First-principles data

When the (110) surface of GaP (F-43m) is measured, the ionisation energy is 5.98 eV (single crystal, (110) face, 1x1 surface). Within GGA-PBEsol, the (110) surface of zinc-blende GaP (F-43m) (5.8 Å film) is found to have an ionization potential of 5.38 eV.